{"compound": "tetragonal MnNi₅P", "space_group": "P4/mmm, no. 123", "system": "neutral interstitial Ni (Niᵢ), 28-atom supercell, elemental reference states", "method": "PET-OMat-S (machine-learned potential)", "energy of formation [eV]": 0.8}
{"compound": "tetragonal Ge₂NSc₂V₂", "space_group": "I4/mmm, no. 139", "system": "neutral vacancy on the Ge sublattice (v_Ge), 35-atom supercell, elemental reference states", "method": "PET-OMat-S (machine-learned potential)", "energy of formation [eV]": 2.4}
{"compound": "tetragonal C₄HfTa₃", "space_group": "I4/mmm, no. 139", "system": "neutral vacancy on the C sublattice (V_C) (next to 1 Hf and 5 Ta), 32-atom supercell, elemental reference states", "method": "GGA-PBEsol", "energy of formation [eV]": 0.9}
{"compound": "InGaAl2P4", "space_group": "Pmm2", "system": "neutral In-on-Ga antisite, 64-atom cell, from the pure elements", "method": "r²SCAN+D3(BJ)-ATM", "energy of formation [eV]": 0.4}
{"compound": "orthorhombic Cu₂In", "space_group": "Cmcm, no. 63", "system": "neutral interstitial O atom (Oᵢ), copper-rich, 36 atoms/cell", "method": "GGA-PBEsol", "energy of formation [eV]": -0.9}
{"compound": "orthorhombic Ge₇Sn₃", "space_group": "Imm2, no. 44", "system": "neutral vacancy on the Sn sublattice (V_Sn) (site 3 of 3), tin-rich, 30 atoms/cell", "method": "SOGGA", "remark": "doubtful: it includes the strain energy of another functional's geometry", "energy of formation [eV]": 2.5}
{"compound": "monoclinic Al₇As₅InP₃", "space_group": "Cm, no. 8", "system": "neutral vacancy on the As sublattice (V_As) (site 3 of 5), 48-atom supercell, elemental reference states", "method": "r²SCAN", "energy of formation [eV]": 4.6}
{"compound": "Ga3Al3AsSb5", "space_group": "Pm", "system": "neutral Sb-on-Al antisite (next to 1 As and 3 Sb), 24-atom cell, from the pure elements", "method": "GGA-PBEsol", "remark": "doubtful", "energy of formation [eV]": 1.8}
{"compound": "trigonal C₂N₃Nb₄V", "space_group": "P3m1, no. 156", "system": "neutral vacancy on the N sublattice (v_N) (site 3 of 3), 40-atom supercell, elemental reference states", "method": "GGA-PBEsol", "energy of formation [eV]": 3.7}
{"compound": "hexagonal MoN₆Ta₅", "space_group": "P6̄, no. 174", "system": "neutral vacancy on the N sublattice (V_N), 36-atom supercell, elemental reference states", "method": "r²SCAN", "energy of formation [eV]": 2.6}
{"compound": "TiMo2Al8", "space_group": "Cm", "system": "neutral Al vacancy (site 3 of 8), 33-atom cell, from the pure elements", "method": "GGA-PBEsol", "energy of formation [eV]": 1.9}
{"compound": "Sr3AuSn3", "space_group": "P-1", "system": "neutral Sr vacancy (7-fold site), 28-atom cell, from the pure elements", "method": "r²SCAN", "energy of formation [eV]": 2.8}
{"compound": "orthorhombic Cu₅NiPt₂", "space_group": "Pbam, no. 55", "system": "neutral antisite Ni on the Cu sublattice (Ni_Cu) (site 3 of 3), 32-atom supercell, elemental reference states", "method": "r²SCAN+rVV10", "energy of formation [eV]": 0.3}
{"compound": "tetragonal GeNi₁₄V", "space_group": "P4/mmm, no. 123", "system": "neutral vacancy on the Ni sublattice (v_Ni) (site 3 of 5), 32-atom supercell, elemental reference states", "method": "r²SCAN+rVV10", "remark": "doubtful", "energy of formation [eV]": 1.9}
{"compound": "tetragonal AlAu₂Zr₃", "space_group": "I4₁/amd, no. 141", "system": "neutral antisite Zr on the Al sublattice (Zr_Al), 48-atom supercell, elemental reference states", "method": "HSE", "remark": "doubtful: it includes the strain energy of another functional's geometry", "energy of formation [eV]": 1.7}
{"compound": "orthorhombic La₅Si₂Te", "space_group": "Fmmm, no. 69", "system": "neutral vacancy on the La sublattice (V_La) (site 2 of 3), 32-atom supercell, elemental reference states", "method": "SCAN+rVV10", "remark": "doubtful: it includes the strain energy of another functional's geometry", "energy of formation [eV]": 1.0}
{"compound": "monoclinic GeRhSc₂Si", "space_group": "C2/m, no. 12", "system": "neutral vacancy on the Sc sublattice (V_Sc) (6-fold site), 30-atom supercell, elemental reference states", "method": "HSE", "remark": "doubtful: it includes the strain energy of another functional's geometry", "energy of formation [eV]": 3.3}
{"compound": "orthorhombic As₂Sc₇Te₂", "space_group": "Imm2, no. 44", "system": "neutral vacancy on the Te sublattice (V_Te) (7-fold site), 33-atom supercell, elemental reference states", "method": "BEEF-vdW", "remark": "doubtful: it includes the strain energy of another functional's geometry", "energy of formation [eV]": 3.5}
{"compound": "orthorhombic HfNbO₈Ti₂", "space_group": "C222, no. 21", "system": "neutral vacancy on the O sublattice (V_O) (next to 1 Hf and 2 Ti), 36-atom supercell, elemental reference states", "method": "GGA-PBEsol", "remark": "doubtful", "energy of formation [eV]": 5.8}
{"compound": "monoclinic C₆Ta₂V₃W", "space_group": "C2/m, no. 12", "system": "neutral vacancy on the vanadium sublattice (v_V) (site 1 of 2), 24-atom supercell, elemental reference states", "method": "PET-OMAD-S (machine-learned potential)", "energy of formation [eV]": 4.2}
{"compound": "monoclinic Ga₅Mg", "space_group": "C2/m, no. 12", "system": "neutral antisite Mg on the Ga sublattice (Mg_Ga) (site 1 of 3), magnesium-rich, 36 atoms/cell", "method": "HSE", "remark": "doubtful: it includes the strain energy of another functional's geometry", "energy of formation [eV]": -0.2}
{"compound": "triclinic As₃Ga₂In₄Sb₃", "space_group": "P1, no. 1", "system": "neutral antisite Ga on the Sb sublattice (Ga_Sb) (next to 1 Ga and 3 In), 36-atom supercell, elemental reference states", "method": "r²SCAN+D3(BJ)+SOC", "remark": "doubtful: it includes the strain energy of another functional's geometry", "energy of formation [eV]": 1.4}
{"compound": "rhombohedral copper chromium disulfide", "space_group": "R3m, no. 160", "system": "neutral antisite Cr on the Cu sublattice (Cr_Cu), 28-atom supercell, elemental reference states", "method": "r²SCAN", "remark": "doubtful: it includes the strain energy of another functional's geometry", "energy of formation [eV]": 0.8}
{"compound": "SnGeSi2Se8", "space_group": "C2", "system": "neutral Sn vacancy, 48-atom cell, from the pure elements", "method": "GGA-PBEsol", "energy of formation [eV]": 3.6}
{"compound": "trigonal Na₂O₂Sr", "space_group": "P3̄m1, no. 164", "system": "neutral vacancy on the Na sublattice (V_Na), 45-atom supercell, elemental reference states", "method": "optPBE-vdW", "remark": "doubtful: it includes the strain energy of another functional's geometry", "energy of formation [eV]": 2.3}
{"compound": "tetragonal N₅TiZr₄", "space_group": "I4/m, no. 87", "system": "neutral interstitial N (Nᵢ), 30-atom supercell, elemental reference states", "method": "BEEF-vdW", "remark": "doubtful: it includes the strain energy of another functional's geometry", "energy of formation [eV]": 2.8}
{"compound": "Hf₂Se₆Ta", "system": "neutral vacancy on the Se sublattice (V_Se) in a sheet, 36-atom supercell, elemental reference states", "method": "r²SCAN", "energy of formation [eV]": 3.0}
{"compound": "tetragonal Ca₂MgPd₃Sb₄", "space_group": "P4̄m2, no. 115", "system": "neutral interstitial Ca (Caᵢ), 30-atom supercell, elemental reference states", "method": "r²SCAN", "energy of formation [eV]": 0.8}
{"compound": "TiNbCo5Al", "space_group": "P4/mmm", "system": "neutral Ti vacancy, 32-atom cell, from the pure elements", "method": "GAM", "remark": "doubtful: it includes the strain energy of another functional's geometry", "energy of formation [eV]": 3.4}
{"compound": "orthorhombic GeNTi₃", "space_group": "Cmcm, no. 63", "system": "neutral antisite Ge on the Ti sublattice (Ge_Ti) (15-fold site), 30-atom supercell, elemental reference states", "method": "r²SCAN+rVV10", "energy of formation [eV]": 4.0}
{"compound": "rhombohedral CoFe₆Ni", "space_group": "R3̄m, no. 166", "system": "neutral vacancy on the Fe sublattice (V_Fe) (next to 1 Co, 4 Fe and 3 Ni), 32-atom supercell, elemental reference states", "method": "r²SCAN+rVV10", "energy of formation [eV]": 2.3}
{"compound": "Ga5PAs2Sb2", "space_group": "P1", "system": "neutral Li interstitial, 30-atom cell, from the pure elements", "method": "HSE", "remark": "doubtful: it includes the strain energy of another functional's geometry", "energy of formation [eV]": 0.4}